[transition-state theory on optB88-vdW//r2SCAN+rVV10] amorphous WO3 with 4.1 OH/nm² (model of the native oxide on W), reaction C3H9Si* + H2 → C3H10Si + H* at a full inhibitor layer of (dimethylamino)trimethylsilane (bound by SiMe3(NMe2) + H* → SiC3H9* + C2H7N; 2.7 per nm²), at a gas pressure of 10 Pa, in a 1.46 nm² simulation cell (remark: r2SCAN+rVV10 missed its lab check on layers' densities and losses; one patch of a glass that a learned potential made): log10 of the rate coefficient for desorption of the gaseous product in s⁻¹ at 250 °C = 11.9
[transition-state theory on optB88-vdW//r2SCAN+rVV10] amorphous SiO2 with 4.1 OH per nm², reaction O-H* + MoO2Cl2 → O-MoO2Cl* + HCl at a full inhibitor layer of 1,3-dimethylimidazol-2-ylidene (bound by IMe + H* → C5H9N2*; 0.7 per nm²), 1.45 nm² cell, gas at 10 Pa (remark: not checked against measurements; includes a rearrangement of the surface; one patch of a glass that a learned potential made; the slab has a lower form; with estimated vibrations): log10 of the rate coefficient for desorption of the gaseous product in s⁻¹ at 400 °C = 13.0
[transition-state theory on r2SCAN+rVV10] bare C54-TiSi2(001), reaction [C4H7O]* + Ru(tmm)(CO)3 → [C4H7O]Ru(tmm)(CO)2* + CO (Ru(tmm)(CO)3 = tricarbonyl(trimethylenemethane)ruthenium) at a full inhibitor layer of butanal (bound by butanal → C4H7O* + H*; 3.8 per nm²), less one molecule per cell,, 1.57 nm² cell, gas at 10 Pa (remark: not checked against measurements; a spectator ligand has slipped on or left its metal; the slab has a lower form; with estimated vibrations): log10 of the rate coefficient for desorption of the gaseous product in s⁻¹ at 250 °C = 11.6, log10 of the reaction probability per impingement at T = 250 °C = -16.4
[transition-state theory on HSE06-D3(BJ)//r2SCAN+rVV10] chlorinated monoclinic HfO2(-111), with 2.3 terminal Cl and 6.9 bridging Cl per nm², reaction Cl* + SiMe3(NMe2) → NMe2* + SiMe3Cl (SiMe3(NMe2) = (dimethylamino)trimethylsilane), 1.31 nm² cell, gas at 10 Pa (remark: not checked against measurements; includes the strain of a crowded layer): log10 of the rate coefficient for desorption of the gaseous product in s⁻¹ at 250 °C = 11.9